Li3Ag2AuAt6 (space group P31m) was studied in DFT (r2SCAN), where its atomic volume equals 37 Å^3/atom.
HgAsAlSeTe3 (space group P1) was studied in HSEsol, where its atomic volume equals 31 Å^3/atom.
Ga2AlN3 (space group Imm2) (+2% (001) biaxial strain) was studied in DFT (r2SCAN), where its atomic volume equals 11 Å^3/atom.
Within DFT (r2SCAN), ScGa3O6 (space group P-6m2) is found to have an atomic volume of 11 Å^3/atom.